The (11-20) surface of MgZnIn (P-6m2) (9.3 Å film) was studied in DFT-PBEsol, where its electron work function equals 4.14 eV.